Calculated properties

Calculations on the reaction PH2(tBu) → PH2* + tBu* (PH2(tBu) = (tert-butyl)phosphine) on Ge(100)-(2×1), with one H on each dimer atom (1.28 nm² cell, gas at 10 Pa) with transition-state theory on optB88-vdW//r2SCAN+rVV10 (remark: r2SCAN+rVV10 missed its lab check on sticking probabilities; a higher saddle may lie on the way; a lower path may exist; with estimated vibrations) yield a log10 of the net rate per site in s⁻¹, ignoring competing reactions (150 °C) of -33.2, a log10 of the net rate per site in s⁻¹, ignoring competing reactions (250 °C) of -26.9, a log10 of the net rate per site in s⁻¹, ignoring competing reactions (350 °C) of -22.6 and a log10 of the net rate per site in s⁻¹, ignoring competing reactions (450 °C) of -19.9.
Calculations on the reaction AlHMe2 → AlC2H6* + H* (AlHMe2 = hydridodimethylaluminium) at a full inhibitor layer of (dimethylamino)trimethylsilane (bound by SiMe3(NMe2) + H* → SiC3H9* + C2H7N; 2.8 per nm²) on amorphous SiO2 surface bearing 4.1 OH groups per nm² (1.45 nm² cell) with r2SCAN+rVV10 (remark: one patch of a glass that a learned potential made; the slab has a lower form) yield a Bader charge of the reacting Si atom at the transition state of 3.26 e, a Bader charge of the reacting O atom at the transition state of -1.69 e, a Bader charge of the reacting Al atom at the transition state of 2.43 e and a Bader charge of the reacting H atom at the transition state of -0.74 e.
With ωB97M-V//r2SCAN+rVV10, we obtain for the reaction O-[C3H9Si]* + MoO2Cl2 → O-MoO2Cl* + [C3H9Si]Cl at a full inhibitor layer of (dimethylamino)trimethylsilane (bound by SiMe3(NMe2) + H* → SiC3H9* + C2H7N; 3.1 per nm²) on hydroxyl-covered (-111) face of monoclinic-phase HfO2 with 2.3 singly coordinated and 2.3 bridging OH species per nm² (1.31 nm² cell) (remark: not checked against measurements; an unconfirmed saddle) a transition-state energy (relative to the separated reactants) of 0.44 eV and an activation barrier (from the adsorbed state) of 0.86 eV.
With optB88-vdW//r2SCAN+rVV10, we obtain for RuO4 adsorbed on a full inhibitor layer of 2,2,6,6-tetramethyl-3,5-heptanedione (enol) (bound by Hthd → C11H19O2* + ½ H2; 1.7 per nm²) on TiN(100) (clean surface) (1.78 nm² cell) (remark: not checked against measurements; its electronic state is in doubt) a molecular adsorption energy (negative if bound) of -6.11 eV.
Calculations on the reaction Si(NCO)4 → Si(NCO)3* + NCO* at a full inhibitor layer of butanethiol (bound by BuSH → C4H9S* + ½ H2; 5.9 per nm²), less one molecule per cell, on bare Mo(110) (1.54 nm² cell, gas at 10 Pa) with transition-state theory on optB88-vdW//r2SCAN+rVV10 (remark: not checked against measurements; from a constrained structure, not a true saddle; the inhibitors move aside, over an unknown barrier; the product can fall back, so it assumes a further step that takes 1 s; the top may be a constrained point on the way into the layer; with estimated vibrations) yield a log10 of the net rate per site in s⁻¹, ignoring competing reactions (150 °C) of -9.4, a log10 of the net rate per site in s⁻¹, ignoring competing reactions (250 °C) of -9.5 and a log10 of the net rate per site in s⁻¹, ignoring competing reactions (350 °C) of -11.1.
With rev-vdW-DF2//r2SCAN+rVV10, we obtain for the reaction Ru(tmm)(CO)3 → Ru(tmm)(CO)2* + CO* (Ru(tmm)(CO)3 = tricarbonyl(trimethylenemethane)ruthenium) at a full inhibitor layer of HCOOH (bound by HCOOH → CHO2* + ½ H2; 6.7 per nm²) on bare Cu(111) (1.48 nm² cell) (remark: not checked against measurements; a lower path may exist; from a constrained structure, not a true saddle; the inhibitors move aside, over an unknown barrier) a transition-state energy (relative to the separated reactants) of 1.50 eV, an activation barrier (from the adsorbed state) of 1.94 eV and a shift of the transition-state energy by the inhibitor (inhibited less uninhibited surface, each at its best site) of 1.55 eV.
Calculations on the reaction [C2H6N]* + Ru(EtCp)2 → EtCp* + [C2H6N]Ru(EtCp) (Ru(EtCp)2 = bis(ethylcyclopentadienyl)ruthenium) at a full inhibitor layer of (dimethylamino)trimethylsilane (bound by SiMe3(NMe2) → SiC3H9* + C2H6N*; 1.2 per nm²) on (110) face of tungsten with a half monolayer of atomic oxygen adsorbed in threefold hollow positions (2×1 periodicity) (1.70 nm² cell, gas at 10 Pa) with transition-state theory on r2SCAN+rVV10 (remark: not checked against measurements; an inhibitor lifts off the surface, over an unknown barrier; from a constrained structure, not a true saddle; with estimated vibrations) yield a log10 of the prefactor of the reaction from the adsorbed state in s⁻¹ (250 °C) of 13.5 and a log10 of the rate constant of the reaction from the adsorbed state in s⁻¹ (250 °C) of -24.5.
Calculations on the reaction C8H18O3P* → C8H17* + HO3P* at a full inhibitor layer of octylphosphonic acid (bound by OctPO3H2 → PC8H18O3* + ½ H2; 5.7 per nm²) on bare (0001) face of ruthenium (1.57 nm² cell) with rev-vdW-DF2//r2SCAN+rVV10 (remark: r2SCAN+rVV10 missed its lab check on layers' densities and losses) yield an activation barrier of 2.89 eV.
Calculations on the reaction O-H* + HfCl4 → O-HfCl3* + HCl at a full inhibitor layer of aniline (bound by aniline + OH* → C6H6N* + H2O; 3.3 per nm²) on (0001) facet of hexagonal La2O3 bearing 10.0 hydroxyl (OH) groups per square nanometer (1.20 nm² cell, gas at 10 Pa) with transition-state theory on optB88-vdW//r2SCAN+rVV10 (remark: not checked against measurements; from a constrained structure, not a true saddle; the slab has a lower form; the surface has many forms, and lower ones may exist; with estimated vibrations) yield a log10 of the rate constant of the reaction from the adsorbed state in s⁻¹ (250 °C) of 3.1.
With optB88-vdW//r2SCAN+rVV10, we obtain for MoCl5 adsorbed on a full inhibitor layer of 3-hexyne (bound by hexyne → C6H9* + ½ H2; 3.2 per nm²) on clean c-TaN(100), distorted (1.54 nm² cell) (remark: not checked against measurements; its electronic state is in doubt; the adsorbed precursor is ionized, so this holds only at about one per cell; the ideal slab's distortion is peculiar to this cell) a molecular adsorption energy (negative if bound) of -1.70 eV.
With r2SCAN+rVV10, we obtain for the reaction Co(C5H5)* + H2 → CoH* + CpH on amorphous Si3N4 with 4.3 NH2 and 4.3 NH per nm², carrying the product of N-H* + CoCp2 → N-Co(C5H5)* + CpH (1.16 nm² cell) (remark: one patch of a glass that a learned potential made; the precursor's own reaction is doubtful; the reference surface relaxed to a lower form; the slab has a lower form) a H-C distance at the transition state (a bond that the reaction forms) of 1.36 Å, a Co-H distance at the transition state (a bond that the reaction forms) of 1.46 Å, a H-H distance at the transition state (a bond that the reaction breaks) of 2.18 Å and a lower bound on the transition state's imaginary frequency of 429 cm-1.